Computed values

crystal; space group; case; functional; result
CdS2Te2Zn3 (11-20) surface; P3m1; 4.1 Å film; DFT (r2SCAN); ionization potential 5.98 eV
Al3InMg2Te8; Pm; -; sX-LDA; calculated band gap 1.26 eV
Ag2Ca4GaZn (11-20) surface; R-3m; 7.7 Å film; DFT (PBEsol); surface energy 0.77 J/m²
AgLa3Mg2; C2/m; substitutional hafnium impurity at the lanthanum site (next to 4 Ag, 6 La and 4 Mg), 1 in 12; DFT (r2SCAN); density of states within about 0.4 eV of the Fermi level 0.995 states/eV per atom
Br7Nb3S; P3m1; two-dimensional crystal, 1 layer; HSE12s; calculated smallest direct gap 1.640 eV
BrCuI2; P21/m; -; DFT (PBEsol); mean electron effective mass 1.93 electron masses
AuCaIn (100) surface; Pnma; 10.9 Å film; DFT (r2SCAN); work function 2.75 eV
stannite Ag2CdSe4Sn; -; substitutional chlorine impurity at the selenium site, 1 in 20; hybrid DFT (HSE06); "calculated widest gap near the Fermi level 0.708 eV; calculated gap between filled and empty levels 0.000 eV"
Sc7Y3 (100) surface; C2/m; 8.3 Å film; DFT (r2SCAN); work function 3.11 eV
Al2CoNb4Ni5; Amm2; -; MACE-MPA-0 (machine-learned potential); formation energy -0.36 eV per atom
NbGe2; P3212; W substituting for Nb, 1 in 9; HISS; density of states within about 0.4 eV of the Fermi level 0.269 states/eV per atom
AlBN2; R3m; (11-20) surface, 7.1 Å film; vdW-DF-cx; calculated band gap 1.97 eV